DFT results

Sr3Ni7B2 (space group #166) was studied in r²SCAN, where its width of the photon-energy range with hyperbolic dispersion equals 0.00 eV and its average interband dielectric loss factor ε″ over the 800–2500 nm band equals 42.